Computed values

formula  symmetry  functional  result
tetragonal SrPtGe  I4₁md, No. 109  DFT (r2SCAN)  interband ε2 at 0.5 eV 43; interband ε2 at 0.75 eV 53; interband ε2 at 1 eV 49; interband ε2 at 1.25 eV 30; interband ε2 at 1.5 eV 20; interband ε2 at 2 eV 9.7
CaNi2Si  Pmmn  DFT (r2SCAN)  Ni quadrupolar coupling constant CQ (absolute value) 20.9 MHz; highest Ni NQR frequency 10.7 MHz; Vzz at the Si nucleus 4.54 ×10²¹ V/m²; quadrupole asymmetry parameter for silicon 0.25
tetragonal Mg₂Rh₄In₂B  I4/mmm, No. 139  DFT (r2SCAN)  B quadrupolar coupling constant CQ (absolute value) 1.83 MHz; highest B NQR frequency 0.915 MHz
In2Pa2S5  Cmce  r2SCAN+rVV10  In 5s orbital occupancy per atom 1.8; barycentre of the filled part of the In 5s band referenced to the Fermi energy -3.86 eV; In 5p orbital occupancy per atom 0.9; Pa 6d orbital occupancy per atom 2.5; Pa 5f orbital occupancy per atom 1.7; barycentre of the filled part of the Pa 5f band referenced to the Fermi energy -1.90 eV